CoCl₂(101̄4) with an extra CoCl₂ formula unit, added Co atom (originally bonded to 4 Cl) carrying 1 H (the surface has 1 Cl fewer), 1.49 nm² supercell
functional: r2SCAN+rVV10
Bader charge of the Co atom: 0.98 e
outward displacement of the Co atom: -0.09 Å
length of the Co atom's shortest bond to the surface: 2.21 Å
number of the Co atom's remaining bonds to the surface: 3

α-bismuth selenide, Co_Bi
functional: r2SCAN+rVV10
Bader charge of the Co atom (defect charge -1): 0.82 e